First-principles data

Crystal & System & Method & Remark & Nearest-neighbour distance from the molecule's Ru to inhibitor F [Å] & Height of the precursor's Ru relative to the undisturbed layer's topmost non-H atom [Å] & net charge of the adsorbed molecule by Bader charge analysis [e] \\
\hline
bare Ru(0001) surface & RuO4 adsorbed on a full inhibitor layer of hexafluoroacetylacetone (enol) (bound by Hhfac → C5HO2F6* + ½ H2; 2.5 per nm²), 1.57 nm² surface unit cell & r2SCAN+rVV10 & it binds more strongly between the inhibitors & 3.27 & 1.0 & -0.14 \\